tetragonal VPdNi₂Ge₂ in P4mm, 5 GPa | DFT (LDA) | volume 13 Å³ per atom